| crystal | space group | system | functional | remark | change in the rigid work of separation per Si atom (from the pure crystal's) [eV] | peak traction (in rigid separation, estimated at r2SCAN's peak opening) [GPa] | relative change in the peak traction (from the pure crystal's, estimated at r2SCAN's peak opening) [%] |
|---|---|---|---|---|---|---|---|
| RuAl (ruthenium monoaluminide) | #221 | cleavage fracture on a (110) plane decorated with Si_Ru substitutional defects, areal density of Si 1.99 per nm² (1 every 4 planar primitive cells), neutral cell, cut across a 2.11 Å interlayer gap, mixed Ru/Al termination on each face | PBEsol on rescaled r2SCAN geometries | not checked against measurements; may be of another magnetic state | -1.17 | 32.6 | -6.5 |